ordered Hf0.5Zr0.5O2 (space group No. 7), silicon substituting for hafnium next to silicon substituting for hafnium, polar orthorhombic phase, Hf and Zr in alternate (001) planes, charge +1, spin 1/2, about C1 symmetry, nucleus: Si with 5 O at 1.68 to 1.81 Å, part of the defect, 1.81 Å from the atom with the most spin by PBEsol on HSE06 geometries (remark: a lower, rearranged state exists) -> spin-up minus spin-down electron count in the atom's Voronoi cell -0.010 electrons
amorphous ternary oxide containing gallium and zinc in a mole ratio of 1 to 1, O atom (bonded to 2 Ga and 1 Zn; 3.94 Å from the defect) at interstitial H (charge +1; as a hydroxyl; nearest metals Zn at 2.2 Å, Ga at 2.3 Å, Zn at 2.4 Å, Zn at 2.6 Å and Ga at 2.6 Å) by r²SCAN (remark: such values missed their lab check; a learned potential made the glass) -> ¹⁷O QCC (C_Q) 4.61 MHz, quadrupolar asymmetry 0.15
gaseous WCl5(OiPr), name: pentachloro(isopropoxo)tungsten by G0W0@ωB97X-D3(BJ)//ωB97X-D3(BJ) (remark: not checked against measurements) -> binding energy of occupied level 19, counted from the highest, with levels of like energy grouped 24.6 eV, binding energy of occupied level 20, counted from the highest, with levels of like energy grouped 25.0 eV, binding energy of occupied level 21, counted from the highest, with levels of like energy grouped 25.0 eV, binding energy of occupied level 22, counted from the highest, with levels of like energy grouped 25.4 eV, binding energy of occupied level 23, counted from the highest, with levels of like energy grouped 32.1 eV
amorphous ternary oxide containing gallium and zinc in a mole ratio of 2 to 1, Ga atom (bonded to 5 O at 1.91 to 1.97 Å), defect-free, melt-quenched sample 4 by LAK on r²SCAN geometries (remark: such values missed their lab check; a learned potential made the glass; the sign means little, as η is near 1) -> C_Q (e²qQ/h) of ⁷¹Ga -12.7 MHz
oxidation by H2O2(aq) combined with F⁻ of the silicon-germanium bond in the Si(GeH3)2(OH)-GeH3 cluster used to model SiGe, 3 additional explicit water molecules, 1 M preassociated etchant, stepwise oxidation by ωB97M-V/SMD//B3LYP-D4 (remark: this method missed its lab check; the change with temperature is unreliable; ωB97M-V's barriers for Ge and SiGe are far above those from measured etch rates) -> Gibbs free energy barrier at 80 °C (largest rise from the reactants or any preceding minimum) 89.4 kJ mol⁻¹, decadic logarithm of the Eyring–Polanyi rate per bond in s⁻¹ at 80 °C with the pre-formed etchant complex at 1 mol dm⁻³ -0.4
low-density amorphous structure of InGaZnO4 at 4.75 grams per cubic centimetre, O atom (neighbours Ga at 1.94 Å (which has 4 O), Zn at 2.00 Å (4 O), In at 2.17 Å (5 O), In at 2.25 Å (5 O); 1.8 Å from the defect) at an O vacancy (charge +2; the missing O was bonded to 2 In and 1 Ga; nearest metals Ga at 1.7 Å, In at 2.5 Å, In at 2.7 Å, Zn at 3.1 Å and In at 3.4 Å), 1 eV smearing, energy calibration from the experimental ZnO peak position by r²SCAN with half a core hole (remark: not checked against measurements; a learned potential made the glass) -> O K-edge absorption cross section at the 1st of 3 peaks 1.07 Mb, oxygen K-edge photoabsorption cross section at peak 2 of 3 1.07 Mb, O K-edge absorption cross section at the 3rd of 3 peaks 0.50 Mb
a-InGaZnO (In:Ga:Zn = 3:1:2), O atom (bonded to 1 In and 2 Ga; 2.65 Å from the defect) at an O vacancy holding one H (charge -1; as H on metal; the missing O was bonded to 1 In and 2 Zn; nearest metals Zn at 1.8 Å, In at 1.9 Å, Zn at 1.9 Å, In at 3.1 Å and Ga at 3.5 Å) by LAK on r²SCAN geometries (remark: such values missed their lab check; a learned potential made the glass; it may ionize in a larger cell; metals trap two of the electrons, and in HSE06 such forms are almost never as stable as charge +1) -> ¹⁷O QCC (C_Q) 4.39 MHz
CH3CH2CH2 adsorbed on Al/Ru-terminated RuAl(110) by r²SCAN+rVV10//rev-vdW-DF2 (remark: the same calculation in rev-vdW-DF2 missed its lab check; the slab's lower magnetic state isn't used) -> energy of formation from CH4(g) and H2(g) 1.32 eV
(CH3)3CNH adsorbed on Al-terminated Al3Ta(110) with 17.2 × 10¹⁴ atoms/cm² of predeposited Al, 1.4 nm² surface supercell by rev-vdW-DF2 (remark: this method missed its lab check on clean surfaces) -> energy of formation from CH4(g), NH3(g) and H2(g) 1.19 eV, change in adsorption energy relative to the clean surface (positive = weaker binding) -0.07 eV
bixbyite indium sesquioxide (space group No. 206), sodium interstitial, q = +1, without phonon-carrier scattering by PBEsol (partly with r²SCAN force constants) + T-matrix and Boltzmann transport (remark: the same calculation in r2SCAN missed its lab check on dopants that give free carriers; the defect's scattering is probably a little low) -> lattice contribution to the thermal conductivity at 300 K with 1 × 10¹⁷ defects per cm³ 12.8 W/(m K), lattice thermal conductivity (LTC) with 1 × 10^18 defects/cm^3 at T = 300 K 12.8 W/(m K), lattice thermal conductivity at 300 K for a defect concentration of 1 × 10¹⁹ cm⁻³ 12.7 W/(m K), phonon thermal conductivity at 300 K and a defect density of 1 × 10²⁰ cm⁻³ 11.7 W/(m K), lattice part of the thermal conductivity at 300 K with 1 × 10²¹ defects per cm³ 8.32 W/(m K)
NbAl3 (space group I4/mmm), interstitial P, most stable site, P next to 5 Al and 3 Nb, host Al displaced off the lattice sites by r²SCAN -> q_Bader(P) -2.62 e, Bader atomic volume of phosphorus 22.4 Å³
gaseous YCl3(OH2), name: aquatrichloroyttrium by G0W0@ωB97X-D3(BJ)//ωB97X-D3(BJ) (remark: not checked against measurements) -> binding energy of occupied level 1, counted from the highest, with levels of like energy grouped 11.3 eV, binding energy of occupied level 2, counted from the highest, with levels of like energy grouped 11.6 eV, binding energy of occupied level 3, counted from the highest, with levels of like energy grouped 12.1 eV, binding energy of occupied level 4, counted from the highest, with levels of like energy grouped 12.5 eV, binding energy of occupied level 5, counted from the highest, with levels of like energy grouped 15.7 eV, binding energy of occupied level 6, counted from the highest, with levels of like energy grouped 18.1 eV
Mo-site-doped 2H-MoS2 (P63/mmc) with an atomic ratio Os/(Mo + Os) of 4.17% (7.7×10²⁰ cm⁻³), bulk van der Waals crystal, ordered neutral dopants, lattice fixed at undoped-host r2SCAN+rVV10 values, mm2 (C2v) site, without spin-orbit coupling by TASK on r²SCAN+rVV10 geometries (remark: not checked against measurements) -> energy of the lowest VBM-derived level in the doped crystal relative to the undoped VBM -0.076 eV, spectral weight carried by the lowest component of the split valence band maximum 87 %, doping-induced shift of the second-lowest sublevel of the split valence band edge 0.219 eV, spectral weight carried by the second-lowest component of the split valence band maximum 10 %
amorphous ternary oxide containing indium and gallium in a mole ratio of 3 to 1, In atom (bonded to 6 O; 3.15 Å from the defect) at interstitial H (charge +1; as a hydroxyl; nearest metals In at 2.4 Å, In at 2.4 Å, In at 2.8 Å, In at 2.9 Å and In at 2.9 Å) by r²SCAN (remark: not checked against measurements; a learned potential made the glass; without the cell's charged background, about 0.2 eV higher per unit of positive charge; with the core hole its sign may differ) -> initial-state In 1s core-level shift (CLS) from the mean In binding energy in the defect-free film 0.42 eV, initial-state chemical shift of the In 1s XPS binding energy from the same atom's defect-free value 0.33 eV
rutile titania (space group No. 136), iridium substituting for titanium, spin state with total moment 2 μB for defect charge +1 and 1 μB for defect charge 0 by HSE06 (remark: depends on the cell's size) -> ΔQ in the one-dimensional configuration coordinate diagram (+1/0) 2.68 amu^½ Å, max. atomic displacement, +1/0 0.09 Å
GaSb:Ge (F-43m, [Ge] = 1.1×10²¹ cm⁻³, 6.25% of the Ga sublattice), periodically arranged neutral impurities, cell dimensions from r2SCAN+rVV10 for the undoped crystal, no spin-orbit interaction by r²SCAN (remark: not checked against measurements) -> shift of the valence band maximum on doping, referenced to the host atomic cores -0.068 eV, spectral weight retained by the valence band edge 99 %, Ge contribution to the valence band maximum 1.1 %, change in CBM energy due to doping, with the host atom cores as reference -0.274 eV, spectral weight retained by the conduction band edge 82 %, CBM weight on Ge 8.3 %
amorphous ternary oxide containing indium and zinc in a mole ratio of 2 to 1, O atom (bonded to 4 In at 2.19 to 2.28 Å), defect-free, melt-quenched sample 6 by r²SCAN with semicore states (remark: such values missed their lab check; a learned potential made the glass) -> ¹⁷O QCC (C_Q) 1.70 MHz
hexagonal La2O3 (space group P-3m1), Y on La's site next to interstitial H, charge -1, Cs symmetry, local vibrational mode: the 3rd highest of 4 by r²SCAN -> H→D isotope shift of the defect's harmonic vibrational frequency -157.1 cm⁻¹, harmonic frequency ratio r = ω(H)/ω(D) for deuterium substitution of the defect's hydrogen 1.263
the first transition state in the aqueous cleavage of the Hf-O bond of Hf(OH)F2-OHf(OH)3 (a cluster model of HfO2) by HF2⁻, 3 further explicit waters, etchant at 1 mol/L, a path on which the metal first binds the new group; at this point: Hf-F forms and H transfer by B3LYP-D4/C-PCM -> Hf(central)–O(leaving) bond length 2.161 Å, imag. freq. (abs. value) 72 cm⁻¹, length of the forming Hf–F bond 3.161 Å, ∠(incoming group···central atom–leaving group) 68 deg
[Rh(C2H3N3)(OH)(H2O)4]²⁺ dissolved in water, octahedral, singlet, ligand bound by 1 ring N, protonated at ring N; ligand, in any protonation state: 1,2,4-triazole by ωB97M-V/SMD//B3LYP-D4 with no outer waters -> HOMO energy level (E_HOMO) -10.106 eV, LUMO energy level (E_LUMO, potentially a diffuse state) 0.057 eV, continuum solvation free energy ΔG_solv -871.3 kJ mol⁻¹, molecular dipole moment referenced to the center of mass 7.43 D
4H-silicon carbide, aluminum substituting for silicon next to the fluorine interstitial, at the h site of Si, total magnetic moment 1 μ_B for q = -1 and 0 μ_B for q = -2 by HISS (remark: one charge is never the lowest (negative U); the pair isn't bound at some charges; this method missed its lab check) -> E(−/2−) - E_VBM 1.43 eV, E_CBM - E(−/2−) 2.25 eV
β-Si3N4(10-10) with 4.5 NH2 and 4.5 NH per nm², after Br-for-NH2 exchange at 3.0 per nm², surface unit cell of 1.32 nm² by r²SCAN+rVV10 (remark: from a provisional projection) -> average Si-N back-bond ICOHP before surface modification (bonds that stay intact, surface Si that receives 1 added Br) -8.15 eV, mean ICOHP of remaining silicon–nitrogen back bonds after the modification at surface Si attached to 1 added Br -8.14 eV
H2 adsorbed on the mixed aluminum/iridium-terminated (110) face of IrAl already covered with 7.8 chlorine atoms per square nanometer, 1.02 nm² surface supercell by RPBE//rev-vdW-DF2 (remark: the same calculation in rev-vdW-DF2 missed its lab check on clean surfaces; it may split as it lands) -> change in adsorption energy relative to the clean surface (positive = weaker binding) 0.00 eV
germanium vacancy (V_Ge) near the interface of SiO2 with (110)-oriented Si0.75Ge0.25 biaxially strained to match silicon, 4.6 Å deep in Si0.75Ge0.25, measured from interface 2, 4-fold coordinated by Si by r²SCAN (remark: one site in one model; a nearby site is lower; a lower state of another sort isn't counted; includes a wider rearrangement of the stack; the carrier is trapped on other atoms nearby; its rebonding leaves an atom further out short of a bond; the same calculation in HSE06 missed its lab check) -> disproportionation energy U_eff for 2 D^q → D^(q+1) + D^(q−1), q = -1 -2.92 eV